## Bi2CaO5 in Pbca
DFT (r2SCAN) results
ω_LO,max: 637 cm^-1

## RhAgS2 in P2_1/m
DFT (r2SCAN) results
remark: without LO-TO splitting
highest phonon wavenumber at q = 0 (without LO–TO splitting): 397 cm^-1

## Si2Se3S in Cm
r2SCAN and r2SCAN+rVV10 results
refractive index for light polarized at θ = 8° from z and φ = 180° from x: 1.944
refractive index for light polarized at θ = 82° from z and φ = 0° from x: 2.046
index of refraction for b-polarized light: 2.383

## Zn2SiO4 in R-3, electrons
r2SCAN+SOC results
Seebeck coefficient at 900 K and a carrier concentration of 1e+18 cm⁻³: -516 uV/K
Seebeck coefficient at 900 K and a carrier concentration of 1e+19 cm⁻³: -319 uV/K
Seebeck coefficient at 900 K and a carrier concentration of 1e+20 cm⁻³: -141 uV/K

## VAgF6 in P4_2/mcm, holes
HSE06+SOC results
Seebeck coefficient at 300 K and a carrier concentration of 1e+18 cm⁻³: 733 uV/K
Seebeck coefficient at 300 K and a carrier concentration of 1e+19 cm⁻³: 535 uV/K
Seebeck coefficient at 300 K and a carrier concentration of 1e+20 cm⁻³: 340 uV/K
Seebeck coefficient at 300 K and a carrier concentration of 1e+21 cm⁻³: 159 uV/K

## GaGeAsSe in P3m1, electrons
HSE06+SOC results
Seebeck coefficient at 600 K and a carrier concentration of 1e+18 cm⁻³: -595 uV/K
Seebeck coefficient at 600 K and a carrier concentration of 1e+19 cm⁻³: -399 uV/K
Seebeck coefficient at 600 K and a carrier concentration of 1e+20 cm⁻³: -218 uV/K
Seebeck coefficient at 600 K and a carrier concentration of 1e+21 cm⁻³: -84 uV/K

## Sr3GeSe4 in Pmn21
r2SCAN and r2SCAN+rVV10 results
ω_LO,max: 217 cm^-1

## La2Si4CN6 in Pnma, electrons
HSE06+SOC results
Seebeck coefficient at 900 K and a carrier concentration of 1e+18 cm⁻³: -680 uV/K
Seebeck coefficient at 900 K and a carrier concentration of 1e+19 cm⁻³: -482 uV/K
Seebeck coefficient at 900 K and a carrier concentration of 1e+20 cm⁻³: -286 uV/K
Seebeck coefficient at 900 K and a carrier concentration of 1e+21 cm⁻³: -104 uV/K

## SrK2P4O12 in I-4
DFT (r2SCAN) results
maximum longitudinal piezoelectric modulus e: 0.21 C/m2
maximum longitudinal piezoelectric strain coefficient: 5.0 pC/N
maximum shear piezoelectric coefficient d: 9.2 pC/N
unsigned hydrostatic piezo coefficient d_h: 0.0 pC/N
maximum longitudinal piezoelectric voltage coefficient g_33*: 93.0 mV m/N
largest electromechanical coupling k_t²: 1.5 %

## 4H-germanium in P6_3/mmc, at T = 600 K
DFT (r2SCAN) results
percentage ratio of third-order to harmonic forces under classical thermal sampling: 21
percentage contribution of four-phonon processes to the scattering of heat-carrying phonons: 15
coherence contribution to lattice thermal conductivity in percent: 1

## zircon lutetium vanadate, O(1s) photoemission peak, reference: IrO2, in space group 136
DFT (r2SCAN) results
BE relative to the VBM: 527.84 eV
BE shift: -2.16 eV
initial-state component of the XPS chemical shift: -3.52 eV
relaxation contribution to the binding energy shift: 1.36 eV

## CaGe in Cmcm
DFT (r2SCAN) results
plasma frequency ω_p: 3.0 eV
v_F,rms: 0.51 ×10⁶ m/s
logarithmic moment ω_ln of the Eliashberg function: 16 meV
ħω̄_2: 19 meV
EPC constant λ × second moment of the phonon energy ⟨ω²⟩: 95 meV²
phonon energy at 50% of the integrated e-ph coupling strength λ: 18 meV